Simulation summary

| compound | system | theory | remark | ⁷¹Ga quadrupolar coupling constant C_Q [MHz] |
|---|---|---|---|---|
| low-density a-InGaZnO₄ (ρ = 5.53 g/cm³) | Ga atom (bonded to 4 O at 1.82 to 1.87 Å), defect-free, melt-quenched sample 5 | HSE06 on r2SCAN geometries | such values missed their lab check; a learned potential made the glass | 18.7 |